Simulation summary

crystal & symmetry & system & functional & remark & result \\
\hline
stibnite (Sb2S3) & - & aluminum substituting for antimony, substitutional on Wyckoff letter c (multiplicity 4), sulfur coordination number 5, mean neighbour distance 2.70 Å & DD-RSH-CAM & - & d_NN(Al–S) at q = 0 2.24 angstrom; aluminum displacement from the lattice site in the 0 charge state 0.65 angstrom; d_NN(Al–S) at q = -2 2.33 angstrom; aluminum displacement from the lattice site in the -2 charge state 0.32 angstrom \\
a-Ta2O5 functionalized with OH at 4.7 groups/nm² & - & surface Ta atom (bonded to 5 O, and to O of the adsorbate; 3.8 Å below the adsorbate-free surface's top heavy atom) beside intact adsorbed MeOH, adsorbed at an areal density of 0.79/nm² & r2SCAN ΔSCF on r2SCAN+rVV10 geometries & its lab check passed, but had no case like this; one small patch, and a learned potential made the glass; the surface is metastable, as it has a lower form; less sure for a transition metal in a compound & Ta 4f7/2 relative binding energy (substrate line set to zero) -0.21 eV; Ta 4f7/2 CLS in the initial-state approximation, relative to the substrate peak -0.22 eV; screening component of the substrate-referenced tantalum 4f7/2 binding-energy shift 0.01 eV \\
bare W(110) surface & - & one impact of a neutral 50 eV Ar atom, projectile launched 55° from the normal, aimed to miss one top-layer tungsten atom by 1.26 Å and another by 1.01 Å, 0 K substrate, taken when the projectile feels the strongest force & r2SCAN molecular dynamics & one trajectory, not a mean & force acting on the projectile 59.9 eV/Å; projectile distance to the closest tungsten atom 1.58 angstrom; projectile position along the inward surface normal, with the highest host atom as zero -1.30 angstrom; projectile's kinetic energy 26.65 eV \\
Si(100)-(2×1), with one Cl on each dimer atom & - & etch step (*Ge)SiCl3 + *Si-Cl → *Ge-*Si + SiCl4(g), where the two that stay were already bonded before the step (SiCl4 leaving, with a neighbour's Cl; once the site has reacted with 2 Cl2; Ge in place of two of the site's Si neighbours), 1.18 nm² cell & HSE06-D3(BJ)//r2SCAN+rVV10 & not checked against measurements; includes the strain of a crowded layer; the atom is taken from another neighbour than the equation's & reaction energy to separated products at the most favorable site found -1.21 eV \\
a Ga dangling bond (backed by three N) with Ge in place of the Ga near the interface of SiO2 on the polar faces of Al0.25Ga0.75N & - & 0.5 Å into the Al0.25Ga0.75N from interface 1, the metal face, (0001), of Al0.25Ga0.75N against SiO2 & hybrid DFT (HSE06) & one site in one model; includes a wider rearrangement of the stack; this method missed its lab check & E_t − E_v (+1/0), Al0.25Ga0.75N 2.04 eV \\
ScAl & Pm-3m & freestanding nanowire (growth direction [111], diameter 0.77 nm), 14-atom Al7Sc7 repeat unit & DFT (r2SCAN) & this method missed its lab check on elements' work functions; partly reconstructed from the ideal cut; magnetic here, unlike the bulk, perhaps spuriously & electron work function 3.52 eV \\
interstitial Ru in amorphous GeO2 & - & total charge +3, E_F halfway between the band edges, sample mean over cells with the metal at each cell's lowest-energy site & r2SCAN+rVV10 on r2SCAN geometries & not checked against measurements; a learned potential made the glass & formation energy in the Ru-rich limit (bulk Ru reference) 3.84 eV; incorporation energy relative to an isolated Ru atom -2.83 eV \\
N replacing O near the interface of an amorphous Al2O3 layer on amorphous InGa3Zn2O8 & - & site in the amorphous InGa3Zn2O8 film, 1.1 Å off interface 1, bonds to 2 gallium and 1 indium & TASK & one site in one model; a metastable level in HSE06; the glass itself may hold the carrier; the same calculation in HSE06 missed its lab check & thermodynamic charge-state transition energy (0/-1) measured from the valence band top of amorphous InGa3Zn2O8 0.56 eV \\
acid-promoted Si-C bond cleavage of Si(OH)3-CF3 by H3O⁺ in aqueous solution, a cluster model for as-deposited and plasma-treated low-k dielectrics & - & 3 additional explicit water molecules, 1 M etchant, associative mechanism & ωB97M-V/C-PCM//B3LYP-D4 & this method missed its lab check; probably too high, as the hydronium must stay beside the bond & complexation free energy at 25 °C (reactant complex minus separated reactants) 38.1 kJ mol⁻¹; Gibbs free energy of the first transition state (Si-O bond formation and H transfer) relative to the separated reactants at 25 °C 113.6 kJ mol⁻¹; free energy ΔG of the reaction intermediate referenced to infinitely separated reactants (adduct, 25 °C) 106.4 kJ mol⁻¹; Gibbs free energy of TS2 (Si–C bond cleavage with 2 H transfers) relative to the separated reactants at 25 °C 168.8 kJ mol⁻¹; free energy of the product complex with respect to the isolated reactants at 25 °C -56.8 kJ mol⁻¹ \\
clean GaAs(111)B-2×2 & - & reaction Sb(CH3)3(g) → Sb(CH3)2* + CH3* (dissociative adsorption) at two atoms of one trimer (bare As and bare As), 1.66 nm² cell & r2SCAN+rVV10 & - & d(Sb–As) at the TS (bond formed) 3.65 angstrom; d(C–As) at the TS (bond formed) 2.39 angstrom; R(Sb-C) in the transition-state geometry, bond broken 2.93 angstrom; lower bound on the TS imaginary frequency 421 cm-1 \\
bare m-HfO2(-111) surface & - & surface O atom (bonded to 2 Hf, and to W of the adsorbate; 0.2 Å above the adsorbate-free surface's top heavy atom) beside the adsorbed product of the step WF6 → WF5* + F*, adsorbed at an areal density of 0.76/nm² & r2SCAN ΔSCF on r2SCAN+rVV10 geometries & its lab check passed, but had no case like this; the product may have lower forms & O 1s binding energy (referenced to the vacuum level of the adsorbate-free surface, calibrated to one measured line) 536.30 eV; O 1s relative binding energy (substrate line set to zero) 0.82 eV; O 1s CLS in the initial-state approximation, relative to the substrate peak 0.78 eV; screening component of the substrate-referenced oxygen 1s binding-energy shift 0.04 eV \\
one Ti adatom on the Cu(100) surface biaxially compressed by 3% & - & - & DFT (PBEsol) & the same calculation in r2SCAN+rVV10 missed its lab check on metal adatoms & ΔE_ads from the free atom (negative = exothermic) -4.117 eV \\